Computed values

1. ZnO (space group P6_3mc) doped with 8.8×10²⁰ cm⁻³ of Ce replacing 2.08% of the Zn atoms, periodic array of neutral dopants, undoped r2SCAN lattice, site symmetry m, no SOC: LAK on r2SCAN geometries (remark: not checked against measurements; another form is close in energy, and other methods may prefer it; the relaxation didn't fully converge) mean energy of the lowest majority-spin Ce f level in the conduction band (above the valence band edge) 2.38 eV, bottom of the lowest majority-spin Ce f level in the conduction band (above the valence band edge) 2.38 eV, top of the lowest majority-spin Ce f level in the conduction band (above the valence band edge) 2.39 eV, filling of the lowest majority-spin Ce f level in the conduction band 98 %, share on Ce of the lowest majority-spin Ce f level in the conduction band 97 %